CdCu$_2$GeSe$_2$S$_2$ (C2), mobile holes (h⁺) by HSE06 with spin–orbit coupling → Seebeck coefficient at 600 K (doping 1e+18 per cm³) 627 μV/K, Seebeck coefficient at 600 K (doping 1e+19 per cm³) 430 μV/K, Seebeck coefficient at 600 K (doping 1e+20 per cm³) 249 μV/K, Seebeck coefficient at 600 K (doping 1e+21 per cm³) 112 μV/K
ZnCa$_2$N$_2$ (I4/mmm), mobile holes (h⁺) by HSE06 with spin–orbit coupling → Seebeck coefficient at 600 K (doping 1e+18 per cm³) 675 μV/K, Seebeck coefficient at 600 K (doping 1e+19 per cm³) 478 μV/K, Seebeck coefficient at 600 K (doping 1e+20 per cm³) 283 μV/K, Seebeck coefficient at 600 K (doping 1e+21 per cm³) 110 μV/K
InScAg$_2$O$_4$ (P$\bar{3}$m1), n-type carriers by r²SCAN with spin–orbit coupling → Seebeck coefficient at 600 K (doping 1e+18 per cm³) -468 μV/K, Seebeck coefficient at 600 K (doping 1e+19 per cm³) -273 μV/K, Seebeck coefficient at 600 K (doping 1e+20 per cm³) -107 μV/K
Ca2Pd(PO4)2 (C2/m), holes by r²SCAN with spin–orbit coupling (remark: The holes are so heavy that they may hop rather than move in bands, which the calculation assumes) → Seebeck coefficient at 600 K (doping 1e+18 per cm³) 800 μV/K, Seebeck coefficient at 600 K (doping 1e+19 per cm³) 602 μV/K, Seebeck coefficient at 600 K (doping 1e+20 per cm³) 403 μV/K, Seebeck coefficient at 600 K (doping 1e+21 per cm³) 199 μV/K
spinel MgY$_2$S$_4$, mobile holes (h⁺) by HSE06 with spin–orbit coupling → Seebeck coefficient at 600 K (doping 1e+18 per cm³) 696 μV/K, Seebeck coefficient at 600 K (doping 1e+19 per cm³) 498 μV/K, Seebeck coefficient at 600 K (doping 1e+20 per cm³) 305 μV/K, Seebeck coefficient at 600 K (doping 1e+21 per cm³) 140 μV/K
AuScGe (P6$_3$mc), n-type carriers by r²SCAN with spin–orbit coupling (remark: The undoped crystal's own electrons and holes change the coefficient by 10 μV/K or more up to 10²¹ per cm³ at 300 K, up to 10²¹ at 600 K and up to 10²¹ at 900 K, and the second set's often at heavier doping and lower temperature too. Those values, of which some even have their sign reversed, hang on the overlap, and on giving electrons and holes the same relaxation time. r2SCAN can close a real gap. HSE06 gives these bands no gap) → Seebeck coefficient at 600 K (doping 1e+18 per cm³) 4 μV/K, Seebeck coefficient at 600 K (doping 1e+19 per cm³) 3 μV/K, Seebeck coefficient at 600 K (doping 1e+20 per cm³) -3 μV/K, Seebeck coefficient at 600 K (doping 1e+21 per cm³) -47 μV/K
antiperovskite BiMg$_3$N, n-type carriers by HSE06 with spin–orbit coupling → Seebeck coefficient at 600 K (doping 1e+18 per cm³) -485 μV/K, Seebeck coefficient at 600 K (doping 1e+19 per cm³) -291 μV/K, Seebeck coefficient at 600 K (doping 1e+20 per cm³) -124 μV/K
BaMg(CO3)2 (R-3m), electrons by r²SCAN with spin–orbit coupling → Seebeck coefficient at 600 K (doping 1e+18 per cm³) -606 μV/K, Seebeck coefficient at 600 K (doping 1e+19 per cm³) -409 μV/K, Seebeck coefficient at 600 K (doping 1e+20 per cm³) -224 μV/K, Seebeck coefficient at 600 K (doping 1e+21 per cm³) -85 μV/K
BaCaBO$_3$F (Cm), n-type carriers by HSE06 with spin–orbit coupling → Seebeck coefficient at 600 K (doping 1e+18 per cm³) -504 μV/K, Seebeck coefficient at 600 K (doping 1e+19 per cm³) -308 μV/K, Seebeck coefficient at 600 K (doping 1e+20 per cm³) -133 μV/K
Ba3B6O11F2 (P21), electrons by HSE06 with spin–orbit coupling → Seebeck coefficient at 600 K (doping 1e+18 per cm³) -526 μV/K, Seebeck coefficient at 600 K (doping 1e+19 per cm³) -330 μV/K, Seebeck coefficient at 600 K (doping 1e+20 per cm³) -148 μV/K, Seebeck coefficient at 600 K (doping 1e+21 per cm³) -36 μV/K
CaV2O2F8 (C2/m), holes by HSE06 with spin–orbit coupling → Seebeck coefficient at 600 K (doping 1e+18 per cm³) 817 μV/K, Seebeck coefficient at 600 K (doping 1e+19 per cm³) 619 μV/K, Seebeck coefficient at 600 K (doping 1e+20 per cm³) 421 μV/K, Seebeck coefficient at 600 K (doping 1e+21 per cm³) 224 μV/K
Na$_2$PtO$_6$H$_6$ (P$\bar{3}$), n-type carriers by HSE06 with spin–orbit coupling → Seebeck coefficient at 600 K (doping 1e+18 per cm³) -736 μV/K, Seebeck coefficient at 600 K (doping 1e+19 per cm³) -538 μV/K, Seebeck coefficient at 600 K (doping 1e+20 per cm³) -340 μV/K, Seebeck coefficient at 600 K (doping 1e+21 per cm³) -153 μV/K
Ta$_2$Sr$_3$O$_8$ (C2/c), n-type carriers by HSE06 with spin–orbit coupling → Seebeck coefficient at 600 K (doping 1e+18 per cm³) -745 μV/K, Seebeck coefficient at 600 K (doping 1e+19 per cm³) -546 μV/K, Seebeck coefficient at 600 K (doping 1e+20 per cm³) -349 μV/K, Seebeck coefficient at 600 K (doping 1e+21 per cm³) -156 μV/K
Bi$_2$CaO$_4$ (C2/m), n-type carriers by r²SCAN with spin–orbit coupling → Seebeck coefficient at 600 K (doping 1e+18 per cm³) -520 μV/K, Seebeck coefficient at 600 K (doping 1e+19 per cm³) -324 μV/K, Seebeck coefficient at 600 K (doping 1e+20 per cm³) -144 μV/K
α-Li$_3$N, mobile holes (h⁺) by HSE06 with spin–orbit coupling → Seebeck coefficient at 600 K (doping 1e+18 per cm³) 716 μV/K, Seebeck coefficient at 600 K (doping 1e+19 per cm³) 518 μV/K, Seebeck coefficient at 600 K (doping 1e+20 per cm³) 323 μV/K, Seebeck coefficient at 600 K (doping 1e+21 per cm³) 147 μV/K
BaIr4S8 (C2/m), holes by HSE06 with spin–orbit coupling → Seebeck coefficient at 600 K (doping 1e+18 per cm³) 719 μV/K, Seebeck coefficient at 600 K (doping 1e+19 per cm³) 521 μV/K, Seebeck coefficient at 600 K (doping 1e+20 per cm³) 326 μV/K, Seebeck coefficient at 600 K (doping 1e+21 per cm³) 146 μV/K
Al$_4$SrO$_7$ (Pmn2$_1$), mobile holes (h⁺) by HSE06 with spin–orbit coupling (remark: The holes are so heavy that they may hop rather than move in bands, which the calculation assumes) → Seebeck coefficient at 600 K (doping 1e+18 per cm³) 800 μV/K, Seebeck coefficient at 600 K (doping 1e+19 per cm³) 602 μV/K, Seebeck coefficient at 600 K (doping 1e+20 per cm³) 404 μV/K, Seebeck coefficient at 600 K (doping 1e+21 per cm³) 208 μV/K
GaAl$_2$P$_3$O$_{12}$ (C2), mobile holes (h⁺) by r²SCAN with spin–orbit coupling (remark: The holes are so heavy that they may hop rather than move in bands, which the calculation assumes) → Seebeck coefficient at 600 K (doping 1e+18 per cm³) 841 μV/K, Seebeck coefficient at 600 K (doping 1e+19 per cm³) 642 μV/K, Seebeck coefficient at 600 K (doping 1e+20 per cm³) 444 μV/K, Seebeck coefficient at 600 K (doping 1e+21 per cm³) 246 μV/K
Sb$_8$Se$_3$S$_9$ (P$\bar{1}$), mobile holes (h⁺) by HSE06 → Seebeck coefficient at 600 K (doping 1e+18 per cm³) 676 μV/K, Seebeck coefficient at 600 K (doping 1e+19 per cm³) 478 μV/K, Seebeck coefficient at 600 K (doping 1e+20 per cm³) 282 μV/K, Seebeck coefficient at 600 K (doping 1e+21 per cm³) 108 μV/K
InBa (Cmcm), n-type carriers by r²SCAN with spin–orbit coupling (remark: The undoped crystal's own electrons and holes change the coefficient by 10 μV/K or more up to 10²¹ per cm³ at 300 K, up to 10²¹ at 600 K and up to 10²¹ at 900 K, and the second set's often at heavier doping and lower temperature too. Those values, of which some even have their sign reversed, hang on the overlap, and on giving electrons and holes the same relaxation time. r2SCAN can close a real gap. HSE06 gives these bands no gap) → Seebeck coefficient at 600 K (doping 1e+18 per cm³) -2 μV/K, Seebeck coefficient at 600 K (doping 1e+19 per cm³) -2 μV/K, Seebeck coefficient at 600 K (doping 1e+20 per cm³) -4 μV/K, Seebeck coefficient at 600 K (doping 1e+21 per cm³) -26 μV/K
ZnO (R3m), mobile holes (h⁺) by HSE06 with spin–orbit coupling → Seebeck coefficient at 600 K (doping 1e+18 per cm³) 745 μV/K, Seebeck coefficient at 600 K (doping 1e+19 per cm³) 546 μV/K, Seebeck coefficient at 600 K (doping 1e+20 per cm³) 350 μV/K, Seebeck coefficient at 600 K (doping 1e+21 per cm³) 166 μV/K
InCu$_3$BaS$_4$ (Ama2), mobile holes (h⁺) by HSE06 with spin–orbit coupling → Seebeck coefficient at 600 K (doping 1e+18 per cm³) 690 μV/K, Seebeck coefficient at 600 K (doping 1e+19 per cm³) 492 μV/K, Seebeck coefficient at 600 K (doping 1e+20 per cm³) 295 μV/K, Seebeck coefficient at 600 K (doping 1e+21 per cm³) 108 μV/K
SbAsS$_3$ (Pnma), n-type carriers by r²SCAN with spin–orbit coupling → Seebeck coefficient at 600 K (doping 1e+18 per cm³) -628 μV/K, Seebeck coefficient at 600 K (doping 1e+19 per cm³) -431 μV/K, Seebeck coefficient at 600 K (doping 1e+20 per cm³) -245 μV/K, Seebeck coefficient at 600 K (doping 1e+21 per cm³) -99 μV/K
AgDyTe$_2$ (P$\bar{4}$2$_1$m), mobile holes (h⁺) by HSE06 → Seebeck coefficient at 600 K (doping 1e+18 per cm³) 489 μV/K, Seebeck coefficient at 600 K (doping 1e+19 per cm³) 298 μV/K, Seebeck coefficient at 600 K (doping 1e+20 per cm³) 154 μV/K, Seebeck coefficient at 600 K (doping 1e+21 per cm³) 86 μV/K
PbAgSm (P6$_3$mc), mobile holes (h⁺) by HSE06 → Seebeck coefficient at 600 K (doping 1e+18 per cm³) -24 μV/K, Seebeck coefficient at 600 K (doping 1e+19 per cm³) -23 μV/K, Seebeck coefficient at 600 K (doping 1e+20 per cm³) -21 μV/K, Seebeck coefficient at 600 K (doping 1e+21 per cm³) 15 μV/K
K2UGeO6 (P42/m), electrons by r²SCAN with spin–orbit coupling (remark: The electrons are so heavy that they may hop rather than move in bands, which the calculation assumes) → Seebeck coefficient at 600 K (doping 1e+18 per cm³) -808 μV/K, Seebeck coefficient at 600 K (doping 1e+19 per cm³) -610 μV/K, Seebeck coefficient at 600 K (doping 1e+20 per cm³) -411 μV/K, Seebeck coefficient at 600 K (doping 1e+21 per cm³) -207 μV/K
Sr$_2$BN$_2$Cl (Pnma), n-type carriers by r²SCAN with spin–orbit coupling → Seebeck coefficient at 600 K (doping 1e+18 per cm³) -475 μV/K, Seebeck coefficient at 600 K (doping 1e+19 per cm³) -280 μV/K, Seebeck coefficient at 600 K (doping 1e+20 per cm³) -112 μV/K
antiperovskite Sc3InC (Pm-3m), holes by r²SCAN with spin–orbit coupling (remark: The undoped crystal's own electrons and holes change the coefficient by 10 μV/K or more up to 10²⁰ per cm³ at 300 K, up to 10²⁰ at 600 K and up to 10²¹ at 900 K, and the second set's often at heavier doping and lower temperature too. Those values, of which some even have their sign reversed, hang on the overlap, and on giving electrons and holes the same relaxation time. r2SCAN can close a real gap. HSE06 gives these bands no gap) → Seebeck coefficient at 600 K (doping 1e+18 per cm³) -25 μV/K, Seebeck coefficient at 600 K (doping 1e+19 per cm³) -23 μV/K, Seebeck coefficient at 600 K (doping 1e+20 per cm³) 3 μV/K, Seebeck coefficient at 600 K (doping 1e+21 per cm³) 90 μV/K
Al$_3$GaAs$_4$ (P$\bar{4}$3m), n-type carriers by HSE06 with spin–orbit coupling → Seebeck coefficient at 600 K (doping 1e+18 per cm³) -435 μV/K, Seebeck coefficient at 600 K (doping 1e+19 per cm³) -263 μV/K, Seebeck coefficient at 600 K (doping 1e+20 per cm³) -161 μV/K, Seebeck coefficient at 600 K (doping 1e+21 per cm³) -65 μV/K
Ruddlesden-Popper Sr2TiO4 (I4/mmm), electrons by r²SCAN with spin–orbit coupling → Seebeck coefficient at 600 K (doping 1e+18 per cm³) -604 μV/K, Seebeck coefficient at 600 K (doping 1e+19 per cm³) -406 μV/K, Seebeck coefficient at 600 K (doping 1e+20 per cm³) -208 μV/K, Seebeck coefficient at 600 K (doping 1e+21 per cm³) -43 μV/K
2H-GaS, n-type carriers by HSE06 with spin–orbit coupling → Seebeck coefficient at 600 K (doping 1e+18 per cm³) -686 μV/K, Seebeck coefficient at 600 K (doping 1e+19 per cm³) -488 μV/K, Seebeck coefficient at 600 K (doping 1e+20 per cm³) -290 μV/K, Seebeck coefficient at 600 K (doping 1e+21 per cm³) -102 μV/K
Bi$_2$Te$_3$ (Fmm2), n-type carriers by r²SCAN with spin–orbit coupling (remark: The undoped crystal's own electrons and holes change the coefficient by 10 μV/K or more up to 10¹⁸ per cm³ at 300 K, up to 10¹⁹ at 600 K and up to 10²⁰ at 900 K, and the second set's often at heavier doping and lower temperature too. Those values hang on the gap, and on giving electrons and holes the same relaxation time. r2SCAN usually makes a gap too narrow. HSE06 gives these bands a gap of 0.18 eV) → Seebeck coefficient at 600 K (doping 1e+18 per cm³) -65 μV/K, Seebeck coefficient at 600 K (doping 1e+19 per cm³) -114 μV/K, Seebeck coefficient at 600 K (doping 1e+20 per cm³) -98 μV/K